With DFT-r2SCAN, we obtain for a neutral vacant oxygen site (Va_O) in Ruddlesden-Popper ZrBa2O4 (in the oxygen-rich limit, 4e position at fractional coordinates 0, 0, 0.16) a defect formation energy of 6.6 eV.

With DFT-HSE06, we obtain for zinc-site lithium (Li_Zn) in ZnRb2H4 [Pnma, orthorhombic] a (+1/-1) defect level above the top of the valence band of 2.82 eV and a (+1/-1) defect level below the bottom of the conduction band of 2.38 eV.

Calculations on the (10-10) surface of Sc2Al [P63/mmc] (ending in ScAl over 2 Sc) with DFT-r2SCAN yield a surface energy per unit area of 1.5 J/m2.

With DFT-r2SCAN, we obtain for a configurationally random alloy of Y3Ru0.5Rh0.5 [Pnma, orthorhombic] a cell volume per atom of 27 Å^3/atom.

Calculations on the (001) face of OsSm2LiO6 [P21/c, monoclinic] (outermost layer half a layer of Sm2O2, subsurface 2 O, LiOs, 2 O, Sm2O2 and 2 O, from the bulk band edges) with DFT-HSE06 (remark: 4f levels left out) yield an electron affinity of 1.4 eV.

Calculations on hydrogen at an interstitial site next to a vacant oxygen site (H_i–Va_O) in rutile tin dioxide with DFT-HSE06 (remark: the atom fills the vacancy) yield an E_bind for EF at the CBM (energy released on pairing) of 0.59 eV and an E_bind for neutral pair from neutral constituents (energy released on pairing) of 0.59 eV.

With DFT-r2SCAN, we obtain for the (100) face of ε-Sn2Au (outermost layer Au, subsurface Sn) a workfunction of 4.4 eV.

With DFT-HSE06, we obtain for Cl on O's site in MgNb2O6 [Pbcn] (site 8d at 0.08 0.12 0.59) (remark: further charges may be stable) an emission bandwidth at 300 K for hole capture by a center of charge 0 of 0.70 eV.

Calculations on tellurium-site fluorine (F_Te) in CdMg2Te3 [Cc, monoclinic] (Wyckoff position 4a at (0.37, 0.09, 0.12), chemical potentials most favourable to the defect) with r2SCAN+rVV10 with HSE06 band edges yield an E_f(q = +1, EF = E_VBM) of 0.36 eV, an E_f(q = -1, EF = E_VBM) of 3.59 eV, an E_f(q = -2, EF = E_VBM) of 6.74 eV and an E_f(q = -3, EF = E_VBM) of 9.71 eV.

With r2SCAN with HSE06 band edges, we obtain for a vacant oxygen site (Va_O) in Ga4CaO7 [C2/c, monoclinic] (4e position (0, 0.46, 0.25), grown under conditions most conducive to this defect) (remark: further charges may be stable) an E_f(q = +2, EF = E_VBM) of -4.35 eV, an E_f(q = +1, EF = E_VBM) of -0.95 eV and an E_f(q = 0, EF = E_VBM) of 0.85 eV.

Calculations on O on F's site in La2NBr2F [Ibam] (in the growth that favours it most) with r2SCAN with HSE06 band edges (remark: further charges may be stable) yield an E_f(q = 0, EF = E_VBM) of 1.60 eV and an E_f(q = -1, EF = E_VBM) of 2.40 eV.

With DFT-r2SCAN, we obtain for the (110) face of In4La3Ge [I4/mcm, tetragonal] (outermost layer La2In4, subsurface 2 In) a workfunction of 3.8 eV.